Computed values

crystal  space group  case  method  density of states within about 0.4 eV of the Fermi level [states/eV per atom]
PtPdGeSi  Pm  neutral Ge vacancy (next to 4 Pd, 2 Pt and 2 Si), 32-atom cell  DFT (LDA)  0.252